Computed values

- Sr₂IrGa (space group R3m): PBEsol calculated energy gap 0.00 eV
- ordered Ga₀.₄Al₀.₆As (space group Cm), -0.8% uniaxial strain parallel to [100]: HSE06 unit-cell parameter a 13.22 angstrom, cell length b 4.023 angstrom, lattice parameter c 9.836 angstrom, density 4.326 g/cm^3, average nearest-neighbor distance ⟨d_NN⟩ 2.452 angstrom, shortest bond length from Al to its first coordination sphere 2.449 angstrom
- Rb₃InH₆ (space group Fm3̄m): r2SCAN effective mass of electrons 0.35 m_0
- InGaAlP₃ (space group P6₃mc): HSE06 calculated energy gap 1.82 eV
- NaLi2Nb3O6 (space group Cm): r2SCAN density 5.604 g/cm^3, average nearest-neighbor distance ⟨d_NN⟩ 2.126 angstrom, unit-cell parameter a 5.057 angstrom, cell length b 8.758 angstrom, lattice parameter c 5.759 angstrom, angle β between the conventional lattice vectors a and c 107.0 degrees
- LaY₃Pd₄O₁₀ (space group Pm), (001) biaxial strain, ε = +2.4%: PET-MAD-S 1.6 (machine-learned potential) V/N 13.2 Å³/atom
- GaAlBP₃ (space group C222₁): PBEsol calculated energy gap 1.06 eV
- Rb₂PdH₆ (space group Fm3̄m): LDA V/N 15.7 Å³/atom